Ti2Mg2SrO7 (#44), under 4 GPa pressure; PBEsol; frequency of the lowest Γ-point optical mode (negative values denote imaginary frequencies): -119.8 cm⁻¹; mean electronic dielectric constant ε∞: 5.128; direction-averaged n(0): 2.264